Computed values

* SrY2Ni9 [R-3m]: DFT-r2SCAN ⟨V_Bader⟩(Sr) 15.7 Å3, ⟨V_Bader⟩(Y) 14.5 Å3, ⟨V_Bader⟩(Ni) 14.4 Å3
* AgCuCdSiSe4 [I-4]: DFT-r2SCAN me* (∥ ab) 0.12 m₀, c-axis electron effective mass 0.13 m₀
* Cs2NaIF6 [P-1]: DFT-r2SCAN I–F nearest-neighbor distance 2.03 Å, Na–F nearest-neighbor distance 2.24 Å, Cs–F nearest-neighbor distance 2.98 Å
* RbBe2(BO3)F2 [R-3c]: DFT-r2SCAN C11 225 GPa, C12 62.4 GPa, C13 22.5 GPa, C33 35.1 GPa, C44 21.8 GPa, C14 -9.3 GPa
* Sc3Se4 [Cmmm]: DFT-r2SCAN mean Bader charge on scandium atoms 1.73 e, mean Bader charge on selenium atoms -1.30 e
* Fr2TaI6 [I4/mmm]: r2SCAN+rVV10 atomic volume 43.0 Å^3/atom
* ScZr2AgN [P4/mmm]: DFT-r2SCAN EFG Vzz (Sc) -6.09 ×10²¹ V/m², electric field gradient asymmetry η at the scandium nucleus 0.00, magnitude of CQ(Sc) 32.4 MHz, highest NQR transition frequency for Sc 6.94 MHz, EFG Vzz (Zr) -15.0 ×10²¹ V/m², electric field gradient asymmetry η at the zirconium nucleus 0.25
* TaNb2Se4S2 [Cm]: r2SCAN+rVV10 highest spin moment in any atom-centred sphere 0.51 Bohr magnetons
* RbPu2Cl5 [I4/mcm]: r2SCAN+U Pu–Cl nearest-neighbor distance 2.89 Å, Rb–Cl nearest-neighbor distance 3.50 Å
* MgZrTi2C [P4/mmm]: DFT-r2SCAN interband contribution to ε2 at 3 eV 14, interband contribution to ε2 at 5 eV 7.7
* C7H10NO6P [P-1]: r2SCAN+rVV10 occupation n_2p per C atom 2.7, centre of gravity of the occupied C 2p states with respect to the top of the valence band -4.22 eV, occupation n_1s per H atom 0.5, centre of gravity of the occupied H 1s states with respect to the top of the valence band -6.10 eV, occupation n_3p per P atom 1.1, centre of gravity of the occupied P 3p states with respect to the top of the valence band -5.35 eV
* MnHBr4 [P-1]: r2SCAN+U+rVV10 magnitude of CQ(H) 0.084 MHz, highest NQR transition frequency for H 0.063 MHz